rhombohedral LAO
functional: HSE06 hybrid DFT
computed bandgap: 5.32 eV
lab value: band gap 5.6 eV (perovskite)

CdMgSSe (space group R3m)
functional: HSE06 hybrid DFT
computed bandgap: 2.18 eV